1. tetragonal DyTi2Co2 (I4/mmm), uniaxial strain ∥ [100]: +0.75%: PBEsol+U+SOC density of states within about 0.2 eV of the Fermi level 0.847 states/eV per atom, largest spin moment on one atom 4.934 μB, largest orbital moment on one atom, in size 2.838 μB
2. Sr2NiP (Amm2), on the lattice of Ca2NiP: PBEsol density of states within about 0.2 eV of the Fermi level 0.631 states/eV per atom, mean Fermi velocity 2.701 10⁵ m/s, Drude plasma energy (mean over directions) 2.681 eV, resistivity times mean free path, ρλ (mean over directions) 21.41 10⁻¹⁶ Ω m²
3. tetragonal In3B2As5 (I-4m2): r2SCAN density of states within about 0.2 eV of the Fermi level 0.043 states/eV per atom
4. ZrZnAl2 (P4/mmm): optB88-vdW density of states within about 0.2 eV of the Fermi level 0.251 states/eV per atom
5. cubic diplatinum silicide (Fm-3m): r2SCAN density of states within about 0.2 eV of the Fermi level 0.545 states/eV per atom, mean Fermi velocity 5.309 10⁵ m/s, Drude plasma energy (mean over directions) 6.654 eV, resistivity times mean free path, ρλ (mean over directions) 8.972 10⁻¹⁶ Ω m²
6. orthorhombic Sc3Sb2Se (Immm), uniaxial strain ∥ [100]: -2.4%: r2SCAN+SOC density of states within about 0.2 eV of the Fermi level 0.363 states/eV per atom, energy relative to the unstrained cell 4.263 meV/atom, uniaxial stress, positive in tension -2.434 GPa
7. cubic AuPdSn (F-43m): r2SCAN density of states within about 0.2 eV of the Fermi level 0.459 states/eV per atom, mean Fermi velocity 9.641 10⁵ m/s
8. orthorhombic TiMo2Ru (Immm), lattice parameters set to TiV2Ru values: AM05 density of states within about 0.2 eV of the Fermi level 0.605 states/eV per atom, mean Fermi velocity 6.083 10⁵ m/s